Computed values

Compound; Symmetry; System; Theory; Remark; Emission linewidth at 0 K for electron capture by the +2 charge state [eV]; Photoluminescence linewidth at 0 K for recombination of a valence-band hole with the defect in charge state +1 [eV]
3C-SiC; F-43m; interstitial C, net spin 0 μB at charge +2 and 1 μB at charge +1; DD-r²SCAN; "a lower electronic state was found; such values missed their lab check"; 0.48; 0.45